Calculations on SiH3 adsorbed on Si-terminated TaSi2(10-12) precovered with 3.9 N(CH3)2 per nm² (1.53 nm² cell) with r2SCAN+rVV10//rev-vdW-DF2 (remark: the same calculation in rev-vdW-DF2 missed its lab check on clean surfaces; the surface itself rearranges; the layer rearranges into a higher form than its reference, and a lower one may exist) yield a formation energy relative to SiH4(g) and H2(g) of -0.48 eV and a ΔE_ads relative to the clean surface (positive = weaker adsorption) of 0.49 eV.

With RPBE//rev-vdW-DF2, we obtain for COOH on the hfac-covered Ir(211) surface (1.6 hfac nm⁻²) (1.82 nm² cell, hfac: hexafluoroacetylacetonate) (remark: the same calculation in rev-vdW-DF2 missed its lab check on clean surfaces) an E_form (ref. H2O(g), CH4(g), H2(g)) of 1.28 eV.